| Crystal | Symmetry | Theory | Remark | Result |
|---|---|---|---|---|
| tetragonal InZnMg$_{2}$Ba | I4mm | r2SCAN | - | optical absorption per unit volume of a small spherical particle in water between 400 and 700 nm 23 μm²/μm³; optical absorption per unit volume of a small spherical particle in water between 700 and 1350 nm 5.9 μm²/μm³ |
| C14H9ClN2O2S | P-1 | r2SCAN+rVV10 | - | m$_{e}$* 13.00 m_e |
| rhombohedral WCsBr$_{6}$ | R3m | r2SCAN+U+rVV10 | - | average Bader volume per Cs atom 35.7 Å³; average Bader volume per W atom 13.2 Å³; average Bader volume per Br atom 37.0 Å³ |
| CaBi2TcO6 | P21/c | HSE06 | - | calculated direct band gap 2.86 eV |
| CaVF5 | P21/c | r2SCAN+U | - | rate of change of the band gap with pressure 3.5 meV/GPa; calculated bandgap volume deformation potential α$_{V}$ -0.19 eV; calculated direct-gap volume deformation potential a$_{V}$ -0.08 eV; logarithmic derivative of the magnetic moment with respect to volume 0.04; B 54.4 GPa |
| monoclinic Y$_{4}$CPS$_{2}$ | P2/m | r2SCAN | - | elastic stiffness constant C$_{44}$ 81.9 GPa; elastic stiffness constant C$_{55}$ 77.1 GPa; elastic stiffness constant C$_{66}$ 73.8 GPa; elastic stiffness constant C$_{15}$ -14.9 GPa; elastic stiffness constant C$_{25}$ 18.7 GPa; elastic stiffness constant C$_{35}$ -0.3 GPa |
| orthorhombic Al$_{4}$FeZr | Pmma | r2SCAN | With all its spins parallel, the crystal lies 16 meV per spin above this order in r2SCAN, which is far less than in the model. So its spins don't follow the model, and none of these values can be relied on | Néel transition temperature 284 K; MFA critical temperature T$_{c}$ 345 K; Weiss temperature θ$_{W}$ -312 K; spin-wave bandwidth 381 meV; maximum magnon velocity v$_{max}$ 170 km/s; minimum magnon velocity v$_{min}$ 110 km/s |
| hexagonal Rh$_{3}$Ni$_{2}$Sr | P6/mmm | r2SCAN | - | Im ε$_{inter}$ at ħω = 3 eV 9.0; Im ε$_{inter}$ at ħω = 5 eV 5.2 |
| cubic Sn$_{4}$Ni$_{3}$Th$_{3}$ | I$\bar{4}$3d | r2SCAN | - | occupation n_5s per Sn atom 1.4; occupied Sn 5s band centre relative to E$_{F}$ -7.36 eV; occupation n_5p per Sn atom 2.7; occupied Sn 5p band centre relative to E$_{F}$ -2.31 eV |
| monoclinic Pd$_{2}$MnTe$_{3}$ | C2/m | r2SCAN | - | total magnetic moment per atom 0.00 Bohr magnetons per atom |
| tetragonal In$_{2}$BaTe$_{4}$ | P4/nbm | HSE06 | - | calculated direct band gap 1.55 eV; calculated band gap including spin-orbit coupling 1.23 eV; calculated minimum direct band gap with spin-orbit coupling 1.30 eV |
| orthorhombic YSb$_{3}$O$_{9}$ | Cmcm | r2SCAN | - | average QTAIM charge of Y 2.38 e; average QTAIM charge of Sb 3.11 e; average QTAIM charge of O -1.30 e |
| Ce3Y2PuS6 | C2/m | r2SCAN | - | formation energy -2.30 eV atom⁻¹ |
| monoclinic Ge(SO$_{4}$)$_{2}$·2H$_{2}$O | P2$_{1}$/c | r2SCAN+rVV10 shifted to the HSE06 gap | - | refractive index in the long-wavelength limit 1.64; ion-clamped dielectric constant 2.69; refractive index n (λ = 589 nm) 1.65; birefringence in the long-wavelength limit 0.033; birefringence (λ = 589 nm) 0.033; Abbe number V$_{d}$ 76 |
| orthorhombic RuZr$_{4}$N$_{2}$ | Cmcm | r2SCAN | - | formation energy -1.30 eV atom⁻¹ |
| hexagonal InHf$_{4}$C$_{2}$S | P$\bar{6}$m2 | r2SCAN | - | Im ε$_{inter}$ at ħω = 0.5 eV 42; Im ε$_{inter}$ at ħω = 0.75 eV 35; Im ε$_{inter}$ at ħω = 1 eV 32; Im ε$_{inter}$ at ħω = 1.25 eV 28; Im ε$_{inter}$ at ħω = 1.5 eV 21; Im ε$_{inter}$ at ħω = 2 eV 16 |